Calculated properties

Q: What does PBEsol give for rhombohedral TiBi2AlO6 in R3?
A: The bulk modulus is 127 GPa.

Q: What does Stillinger-Weber (force field) give for trigonal ordered Zn0.5Hg0.5S0.25Se0.75 in P3m1?
A: The bulk modulus is 64 GPa.

Task: estimate the MACE-MPA-0 (machine-learned potential) result for tetragonal CoCu5 in P4/mmm.
Answer: bulk modulus 138 GPa

Task: estimate the SevenNet-0 (machine-learned potential) result for monoclinic AgSeO3 in P21/m (fixed AgTeO3 cell).
Answer: bulk modulus 32 GPa